DFT results

r2SCAN+U+rVV10 shifted to the HSE06 gap predicts that Fe2CoKBr8 (No. 1) has an index of refraction at 589 nm for light polarized 31° from the c-axis of 2.09, a principal refractive index at 589 nm (49° from b) of 2.11 and a refractive index at 589 nm in a direction 44° from the a axis of 2.14.